Computed values

1. monoclinic ZrO2, interstitial N atom (N(i)), charge -1, on the O site with 3 Zr at 2.05 to 2.16 Å, atom: Zr with 1 N at 2.11 Å and 7 O at 2.12 to 2.32 Å, 2.1 Å from the defect: r²SCAN net Bader charge on Zr in the ground state 2.60 e, change in Zr Bader charge relative to the perfect crystal -0.06 e